Simulation summary

- Zr2Ta3Si4 (P21/c), (010) surface, 3.4 Å film: HSE06 (remark: doubtful: it includes the strain energy of another functional's geometry) surface energy 2.72 J/m2
- TiTa2Ru4Al (P4/mmm), (110) surface, 10.9 Å film: PBEsol surface energy 2.52 J/m2
- Pu2Ni2Sn (100) (P4/mbm, no. 127), 10.5 Å film: PBEsol (remark: not the ground state) surface energy 1.50 J/m2
- strontium zirconium trioxide (110) (C2/c, no. 15), 11.1 Å film: optB88-vdW (remark: doubtful: it includes the strain energy of another functional's geometry) surface energy 1.84 J/m2
- Cs4CrTe4 (110) (I-42m, no. 121), 15.9 Å film: r2SCAN surface energy 0.21 J/m2
- Ba2GeO4 (I4/mmm), (001) surface, 19.4 Å film: rigid-ion Morse (force field) surface energy 0.64 J/m2
- Sc2CoAl3 (10-10) (P63/mmc, no. 194), 13.6 Å film: MACE-MPA-0 (machine-learned potential) surface energy 1.49 J/m2
- TaMn4Al3 (110) (P4/mmm, no. 123), 8.5 Å film: MACE-MPA-0 (machine-learned potential) surface energy 1.86 J/m2
- CaAg4ZnGa2 (10-10) (R-3m, no. 166), 5.1 Å film: r2SCAN (remark: doubtful: it includes the strain energy of another functional's geometry) surface energy 0.67 J/m2
- Ga4AlN2As3 (11-20) (R3m, no. 160), 3.7 Å film: PBEsol surface energy 0.20 J/m2
- CaRh2GaGe (100) (I4mm, no. 107), 8.3 Å film: SG4 (remark: doubtful: it includes the strain energy of another functional's geometry) surface energy 1.67 J/m2
- Y4RuIr2 (10-11) (R-3m, no. 166), 8.1 Å film: HSE06 (remark: doubtful: it includes the strain energy of another functional's geometry) surface energy 1.39 J/m2
- Hf2Ni4ZnAl (P-3m1), (11-20) surface, 10.1 Å film: r2SCAN surface energy 2.15 J/m2
- W (Pm-3n), (311) surface, 3.6 Å film: r2SCAN surface energy 3.58 J/m2 [experiment: W (Im-3m): mean surface energy 2.8 J/m² (crystal-vapor)]
- SrLaAgSe3 (100) (P21/m, no. 11), 7.6 Å film: LDA (remark: doubtful: it includes the strain energy of another functional's geometry) surface energy 0.82 J/m2
- BiMnSe3 (P21/m), (100) surface, 12.0 Å film: PBEsol surface energy 0.35 J/m2
- MgZrPdCu (110) (F-43m, no. 216), 6.8 Å film: PBEsol surface energy 1.52 J/m2
- MgScRhZn (F-43m), (110) surface, 11.3 Å film: r2SCAN surface energy 1.31 J/m2
- NiV2O6 (C2/c), (001) surface, 8.0 Å film: mBEEF (remark: doubtful: it includes the strain energy of another functional's geometry) surface energy 0.83 J/m2
- Ag5Cu (Cm), (010) surface, 4.2 Å film: PET-MAD-S 1.6 (machine-learned potential) surface energy 1.15 J/m2
- SrTiIr (100) (P4/nmm, no. 129), 4.3 Å film: SCAN+rVV10 (remark: doubtful: it includes the strain energy of another functional's geometry) surface energy 1.23 J/m2
- SrRh2As2 (I4/mmm), (100) surface, 4.0 Å film: LDA (remark: doubtful: it includes the strain energy of another functional's geometry) surface energy 1.19 J/m2
- Zr3VIn2C2 (11-20) (P3m1, no. 156), 8.1 Å film: MACE-MPA-0 (machine-learned potential) surface energy 1.78 J/m2
- MgHf2Ir3 (110) (P4/mmm, no. 123), 4.4 Å film: MACE-MPA-0 (machine-learned potential) surface energy 1.46 J/m2